DFT (PBE) gives LuSi2NbO8 in I-4m2, #119 a formation energy of -2.86 eV per atom. PBE+D3(BJ) predicts that a 2D sheet of InGaSe2 in P3m1, #156 (2L) has a mean distance to the nearest neighbour of 2.573 Å, a height between the outermost atoms of 13.32 Å and a mean spacing of the layers of 8.077 Å. DFT (PBE) predicts that the (111) surface plane of face-centered cubic Ru (6.6 Å thick film) has a density of states within about 0.2 eV of the Fermi level of 0.999 states/eV per atom. r2SCAN meta-GGA gives the (100) surface plane of orthorhombic YCrO3 (11.2 Å thick film) (remark: not the ground state) an electron affinity of 3.40 eV. DFT (PBEsol) gives a neutral interstitial boron atom (B_i) in Ti2HfCN2 in P3m1, #156 (24 atoms per supercell, pure elements as reference) a formation energy of 2.83 eV. DFT-LDA predicts that a neutral aluminum vacancy (VAl) (next to 4 As) in Al2Ga2PAs3 in Pm, #6 (cell size N_atoms = 32) (remark: doubtful: the moment doesn't fit the electron count, so bands are partly filled on this k-mesh) has a theoretical widest gap near the Fermi level of 0.945 eV and a theoretical gap between filled and empty levels of 0.000 eV. DFT (PBE) predicts that the (001) surface plane of MgSiO3 in C2/m, #12 (22.2 Å thick film) has a theoretical smallest direct gap of 2.682 eV. Experiment gives bulk MgSiO3 (enstatite, Pbca) a band gap of 8.8 eV (300 K, normal-incidence specular reflectance). PET-OMAD-S+D3(BJ) (machine-learned potential) gives Hf4TiSnS12 in P-1 a bulk modulus of 46 GPa. HSE06@PBE predicts that rutile ZnF2 in P42/mnm, #136 has a theoretical band gap of 5.93 eV. As measured, it has a band gap of 7.0 eV. r2SCAN meta-GGA predicts that a neutral zinc-on-tellurium antisite defect (ZnTe) (site 3 of 3) in Zn5S2Te3 in Cm, #8 (30 atoms per supercell, pure elements as reference) has a formation energy of 3.42 eV. r2SCAN meta-GGA gives a neutral sulfur vacancy (VS) (next to 1 Cd and 3 Zn) in CdZnS2 in P3m1, #156 (cell size N_atoms = 36) a theoretical widest gap near the Fermi level of 1.778 eV and a theoretical gap between filled and empty levels of 1.778 eV. DFT (PBEsol) gives a 2D sheet of Bi3SbSeSTe4 (remark: doubtful) an electron affinity of 4.45 eV.